Q: What does GGA-PBEsol give for the (010) surface of CuGeNO [Pmc21] (13.5 Å film)?
A: The electron affinity is 5.11 eV.

Task: estimate the GGA-PBEsol result for the BaH2TeO2F4 (100) surface [Pmn21] (8.2 Å film).
Answer: electron affinity 2.28 eV

Q: What does r²SCAN+rVV10 give for an atomically thin sheet of ordered W0.5Mo0.5Se0.5Te1.5 [Pmn21] (1 layer) (remark: doubtful)?
A: The electron affinity is 4.00 eV.

Task: estimate the rVV10 result for an atomically thin sheet of Na2UI6 [R-3] (2 layers).
Answer: electron affinity 5.11 eV

Q: What does r²SCAN+D3(BJ)-ATM give for the Cu2ZnSnSeTe3 (010) surface [Cm] (12.7 Å film)?
A: The electron affinity is 4.30 eV.

Task: estimate the HSE06 result for an atomically thin sheet of Mn2SnS6 [C2/m] (1 layer).
Answer: electron affinity 5.39 eV

Q: What does HISS give for the cobalt phosphosulfide (001) surface [P21/c] (13.3 Å film)?
A: The electron affinity is 4.63 eV.

Task: estimate the HSE06 result for the ScAgSe2 (10-10) surface [P-3m1] (13.4 Å film).
Answer: electron affinity 4.16 eV

Task: estimate the GGA-PBEsol result for the ordered Hg0.4Zn0.6Te (11-20) surface [R3m] (4.4 Å film).
Answer: electron affinity 3.47 eV

Q: What does TASK give for the BeZnSe2 (010) surface [Pmc21] (19.8 Å film)?
A: The electron affinity is 2.09 eV.

Task: estimate the HISS result for an atomically thin sheet of AgNCO [P21/m] (3 layers).
Answer: electron affinity 4.02 eV

Q: What does r²SCAN give for the (10-10) surface of Ag2Cr2TiSe6 [P-31m] (10.8 Å film)?
A: The electron affinity is 5.01 eV.